DFT results

At the DFT (PBE) level, the (110) surface of VWSi4 in C2/m (5.9 Å film) shows a work function of 4.88 eV.
At the DFT (r2SCAN) level, WC-type WN(11-20) surface (d_slab = 8.5 Å) shows a work function of 4.49 eV. Measurements on WN (phase not stated) find a work function of 5 eV (capacitor top electrode material).
At the DFT-LDA level, a (110) slab of NiZn (thickness ≈ 12 Å, Ag substituted for the outermost Zn) shows a work function of 4.91 eV.
At the DFT (PBE) level, ordered Ta0.75Nb0.25C(110) surface in P4/mmm (d_slab = 6.7 Å) shows a work function of 3.46 eV.
At the rev-vdW-DF2 level, the (111) surface of L12 LaPd3 in Pm-3m (9.6 Å film) shows a work function of 3.85 eV.
According to DFT (r2SCAN), a (001) slab of Sr2CuO4 (slab thickness of about 12 Å, surface indexed in the ordered cell) (remark: doubtful) has a work function of 3.87 eV.
According to DFT (PBEsol), CoCuSi4(11-20) surface in R-3m (d_slab = 3.8 Å) has a work function of 4.61 eV.
According to DFT (PBEsol), the (11-20) surface of AlB2-type LuB2 in P6/mmm (11.3 Å film) has a work function of 3.46 eV.
According to DFT (r2SCAN), the (110) surface of B2 CoAl in Pm-3m (7.9 Å film) has a work function of 4.94 eV.
At the DFT-LDA level, YCuCoP2(100) surface in I-4m2 (d_slab = 5.8 Å) shows a work function of 4.46 eV.
At the vdW-DF-C09 level, Ti2Cu(100) surface in I4/mmm (d_slab = 7.2 Å) shows a work function of 2.99 eV.
At the DFT (PBEsol) level, the (010) surface of TiPdSi2 in P21/m (5.3 Å film) shows a work function of 4.54 eV.
According to DFT (PBE), TiIn(11-20) surface in P-6m2 (d_slab = 9.3 Å) has a work function of 3.76 eV.
At the DFT (PBEsol) level, a (111) slab of Al3Ag (slab thickness of about 9 Å) shows a work function of 4.12 eV.
According to DFT (PBEsol), the (11-20) surface of Ta2CS in R-3m (4.9 Å film) has a work function of 3.99 eV.
According to DFT (PBE), the (100) surface of AgCuAl2 in Imm2 (8.7 Å film) has a work function of 4.12 eV.
According to revPBE, Ti2AgIn(110) surface in P4mm (d_slab = 9.3 Å) has a work function of 3.68 eV.
According to DFT (PBEsol), the (010) surface of Fe3CoPdNi in Amm2 (5.5 Å film) has a work function of 4.80 eV.
According to DFT (r2SCAN), hcp Ag(0001) surface (d_slab = 9.5 Å) (remark: doubtful: the k-mesh, or the interpolation on it, may be too coarse) has a work function of 4.40 eV. As measured, Ag (Fm-3m) has a work function of 4.7 eV (photoelectric).
At the DFT-LDA level, the (110) surface of Ta2N in I41/amd (4.6 Å film) shows a work function of 3.63 eV.
According to PBE+D3(BJ), a two-dimensional crystal of SnCuO2 in P4mm (4-layer) (remark: doubtful) has a work function of 5.17 eV.
According to DFT (PBEsol), a (110) slab of ScNbGa2 (thickness ≈ 8 Å, Hf substituted for the outermost Nb) has a work function of 3.69 eV.
According to DFT (PBEsol), fluorite-type ScH2(110) surface in Fm-3m (d_slab = 10.0 Å) has a work function of 2.26 eV.
At the DFT (PBE) level, ScInAlN3(11-20) surface in P3m1 (d_slab = 4.7 Å) shows a work function of 4.48 eV.
According to DFT (PBEsol), AuAg3(11-20) surface in R-3m (d_slab = 8.6 Å) has a work function of 4.50 eV.
At the DFT (PBEsol) level, CaAl2Si2(11-20) surface in P-3m1 (d_slab = 6.2 Å) shows a work function of 4.21 eV.
At the DFT (PBEsol) level, L21 Ni2MnIn(110) surface (d_slab = 6.4 Å) shows a work function of 4.41 eV.
According to DFT (r2SCAN), PdSi(001) surface in P4/nmm (d_slab = 5.0 Å) has a work function of 4.35 eV.
At the DFT-LDA level, a sheet of Janus PtSSe in P3m1 (3 layers) (remark: doubtful) shows a work function of 4.71 eV.
According to PW91, Au3Cd2(001) surface in C2/m (d_slab = 4.7 Å) has a work function of 4.07 eV.
According to DFT (PBEsol), LaCoAl4(001) surface in Pmma (d_slab = 20.8 Å) has a work function of 3.20 eV.
According to DFT (PBE), C49 TiSi2(001) surface (d_slab = 7.1 Å) has a work function of 4.44 eV. Measurements on TiSi2 (Fddd) find a work function of 3.95 eV.